## bismuth orthotantalate (BiTaO₄) (space group No. 141)
LDA results
computed band gap: 2.7 eV
observed: BiTaO4 (phase not stated): band gap = 2.6 eV

## Ag₄Cu₃In₃ (space group No. 38)
GGA-PBEsol results
unit-cell parameter a: 4.475 angstrom
lattice parameter b: 2.945 angstrom
cell parameter along the c axis: 26.00 angstrom
crystallographic density D_x: 9.370 g cm⁻³
mean NN distance: 2.746 angstrom
distance from indium to the closest atom in its first coordination shell: 2.691 angstrom

## spinel magnesium gallium oxide (space group No. 227), biaxially strained by -2% in the (001) plane
GGA-PBE results
remark: doubtful
orientationally averaged effective hole mass (harmonic average): 1.451 m₀

## Co₂PdSi₆ (space group No. 164)
MACE-MPA-0 (machine-learned potential) results
elastic modulus C44: 55.42 GPa